Computed values

rhombohedral LiMgAlMo3O12 (R-3) by r²SCAN with independent particles and HSE06's gap → Abbe number (νd) 31.5, spread in the absorption edge across light polarizations 0.03 eV, ion-clamped dielectric constant within the independent-particle approximation (IPA) 3.41, maximum theoretical power conversion efficiency (PCE) of a solar absorber layer 500 nm thick 0.0 %, absorption coefficient at 589 nm 0.00 per μm
orthorhombic Ca3Sn2O7 (Cmc21) by r²SCAN with independent particles and HSE06's gap → Abbe number (νd) 39.0, spread in the absorption edge across light polarizations 0.16 eV, ion-clamped dielectric constant within the independent-particle approximation (IPA) 3.51, maximum theoretical power conversion efficiency (PCE) of a solar absorber layer 500 nm thick 0.0 %, absorption coefficient at 589 nm 0.00 per μm
orthorhombic Cs2Se (Pnma) by an independent-particle absorption spectrum (r²SCAN, shifted to HSE06's gap) → Abbe number (νd) 11.5, Δn(ω→0) in the IPA 0.031, spread in the absorption edge across light polarizations 0.15 eV, long-wavelength refractive index (IPA) 2.01, ion-clamped dielectric constant within the independent-particle approximation (IPA) 4.03, maximum theoretical power conversion efficiency (PCE) of a solar absorber layer 50 nm thick 0.8 %
Sr2YSbO6 (P21/c) by r²SCAN with independent particles and HSE06's gap → Abbe number (νd) 48.4, spread in the absorption edge across light polarizations 0.05 eV, ion-clamped dielectric constant within the independent-particle approximation (IPA) 3.49, maximum theoretical power conversion efficiency (PCE) of a solar absorber layer 500 nm thick 0.0 %, absorption coefficient at 589 nm 0.00 per μm